{"formula": "ordered Mg0.5Zn0.5Se", "sg": "P-4m2", "case": "Sn dopant on a Se site, ordered alloy", "xc": "DD-RSH-CAM", "remark": "this charge state isn't settled", "shortest Sn–Zn bond length, q = +1 [angstrom]": 2.62, "magnitude of the Sn displacement from its lattice site for defect charge +1 [angstrom]": 0.60, "shortest Sn–Zn bond length, q = 0 [angstrom]": 2.58, "magnitude of the Sn displacement from its lattice site for defect charge 0 [angstrom]": 0.35, "shortest Sn–Zn bond length, q = -1 [angstrom]": 2.54, "magnitude of the Sn displacement from its lattice site for defect charge -1 [angstrom]": 0.12}